- hexagonal gallium(II) sulfide [P$\bar{6}$m2], P$_\text{S}$, 2i, frac. coords. 2/3 1/3 0.15, growth conditions minimizing the defect's E$_{form}$: r2SCAN+rVV10 with HSE06 band edges formation energy with Fermi level in mid gap 0.83 eV
- Na2Mn3Cl8 [R-3m], (11-23) surface, ending in 0.5 Cl (out of 2 Cl) over half a plane of Mn, 1.5 Cl (out of 2 Cl) and Cl, from the bulk band edges: hybrid DFT (HSE06) electron affinity 2.65 eV
- BaBi2O6 [P-31m]: r2SCAN with HSE06 band edges p type limit above valence band 1.43 eV, n type limit below conduction band -1.04 eV
- (0001) trigonal Cu$_{2}$Mg$_{2}$Ca$_{3}$Sb$_{4}$ surface [P$\bar{3}$m1], terminated by Mg over Sb: r2SCAN+rVV10 tensile surface stress averaged over directions 0.1 N/m
- tetragonal AlMg$_{2}$AgSe$_{4}$ [I$\bar{4}$2m], H$_\text{i}$, growth conditions giving the lowest defect formation energy: r2SCAN+rVV10 with HSE06 band edges (remark: further charges may be stable) formation energy with Fermi level in mid gap 1.76 eV
- silicon carbide, vanadium hopping between interstitial positions, 3C, neutral charge state, unpaired electrons: 5: DFT (r2SCAN) (remark: In r2SCAN, at the highest saddle, a mostly filled level lies 0.13 eV above the host's conduction edge, so with that method's gap the defect may not hold this charge there; If the spin changes on the way, to 3 unpaired electrons, the barrier in r2SCAN could be as low as 2.88 eV; If the spin changes on the way, to 3 unpaired electrons, the barrier in HSE06 could be as low as 2.90 eV; If the spin changes on the way, to 1 unpaired electrons, the barrier in r2SCAN in the smaller cell could be as low as 3.09 eV; this method missed its lab check) migration barrier (in all three dimensions) 3.48 eV
- PbCrO(BO3) [Pnma], (101) surface, ending in O over B, Pb, 2 O, Pb and O: r2SCAN+U moment within spheres of topmost atoms (Cr) 2.37 μB
- cubic HfCa$_{6}$O$_{8}$ [Fm$\bar{3}$m], Cl$_\text{O}$, 24e site at (0.22, 0, 0), most favorable growth conditions for the defect: r2SCAN with HSE06 band edges (remark: further charges may be stable) formation energy with Fermi level in mid gap -0.16 eV
- (210) orthorhombic CaLiSb surface [Pnma], terminated by Sb over Ca, from the bulk band edges: hybrid DFT (HSE06) ionization potential 4.11 eV
- trigonal Bi$_{2}$Ca$_{2}$Se$_{5}$ [P$\bar{3}$m1], V$_\text{Se}$, 2d (1/3, 2/3, z) with z = 0.41, growth limit where the defect's ΔH$_{f}$ is lowest: r2SCAN+rVV10 with HSE06 band edges formation energy with Fermi level at valence band top (charge +2) 0.01 eV, formation energy with Fermi level at valence band top (charge 0) 1.43 eV, formation energy with Fermi level at valence band top (charge -1) 2.83 eV, formation energy with Fermi level at valence band top (charge -2) 4.11 eV
- Pb2ZrTiO6 [P4mm], Ti vacancy, in the growth that favours it most: r2SCAN with HSE06 band edges (remark: further charges may be stable) formation energy with Fermi level in mid gap 1.47 eV
- tetragonal Co$_{2}$BaGe$_{2}$ [I4/mmm], pair of Co_Ge and Ge_Co antisite defects, charge: 0: DFT (r2SCAN) (remark: ends as another defect, in which an exchanged atom lies far from the site that it was given) energy to exchange two nearby atoms 2.53 eV